Computed values

r2SCAN with semicore states gives a Zn atom (bonded to 4 O at 1.96 to 2.04 Å) (the higher in coupling of 2 such) in amorphous In-Zn oxide (In:Zn = 1:5) (defect-free, quenched sample 3) (remark: such values missed their lab check; a learned potential made the glass) a ⁶⁷Zn quadrupolar coupling constant C_Q of 18.4 MHz. r²SCAN predicts that an Os_Ta center in Ta4N5 (space group I4/m, #87) has a q_Bader(Os) of 1.09 e, a magnetic moment on the Os atom of 0 Bohr magnetons, a trace of the relaxation volume tensor of -0.6 Å^3, a shortest Os-N interatomic distance of 2.15 Å and a shortest Os-Ta interatomic distance of 2.79 Å.